TaNbPt4 (space group P-3m1) | PET-OMat-S (machine-learned potential) | cell volume per atom 16.8 Å³/atom
Hf₂SSeTe₂ (space group Pmm2, No. 25) | r²SCAN | cell volume per atom 29.1 Å³/atom
Ni<sub>4</sub>Pt<sub>3</sub>Co (space group C2/m) | EAM (force field) | cell volume per atom 12.2 Å³/atom
Ge<sub>2</sub>Sn<sub>3</sub>ZnO<sub>6</sub> (space group P4mm), at 2 GPa | rVV10 | cell volume per atom 16.0 Å³/atom
VTiO<sub>4</sub> (space group I-4m2) | CHGNet 0.3.0 (machine-learned potential) | cell volume per atom 11.7 Å³/atom
ordered In<sub>0.6</sub>Ga<sub>0.4</sub>P (space group R-3m) | MACE-MPA-0 (machine-learned potential) | cell volume per atom 19.3 Å³/atom
BiPTe (space group Pnma) | GGA-PBEsol | cell volume per atom 27.0 Å³/atom
SnNBr (space group R-3m) | LDA | cell volume per atom 18.5 Å³/atom
AlSCl (space group R3m), +1.6% uniaxial strain along [11-20] | r2SCAN+rVV10 | cell volume per atom 23.1 Å³/atom
SnAuSr<sub>2</sub> (space group Amm2) | MACE-MPA-0 (machine-learned potential) (remark: doubtful: it relaxed to a cell whose proportions differ from the given one's by over 8%) | cell volume per atom 33.2 Å³/atom
NiCrCaAs<sub>2</sub> (space group I-4m2), spins 120° spiral | LDA (remark: doubtful) | cell volume per atom 16.3 Å³/atom
GaZn<sub>2</sub>Y (space group Cmcm) | GGA-PBEsol | cell volume per atom 17.7 Å³/atom
MnGe<sub>2</sub> (space group P4/mmm), spins alternating (001) planes | r²SCAN | cell volume per atom 16.3 Å³/atom
La2AgAs2O (space group C2/m) | HSE | cell volume per atom 22.4 Å³/atom
Pt<sub>3</sub>ReY<sub>2</sub>Si<sub>4</sub> (space group P-4m2), +1.5% biaxial strain in the (001) plane | GGA-PBEsol | cell volume per atom 17.1 Å³/atom
Al<sub>7</sub>Cu<sub>4</sub>Ir (space group Cmm2), at 16 GPa | GGA-PBEsol | cell volume per atom 12.8 Å³/atom